compound & symmetry & case & theory & electronic density of states near the Fermi level (within about 0.2 eV) [states/eV per atom] & average Fermi velocity [10⁵ m/s] \\
\hline
tetragonal TaNbCN & P4/mmm, #123 & +1.2% (100) biaxial strain & revPBE & 0.402 & 8.339 \\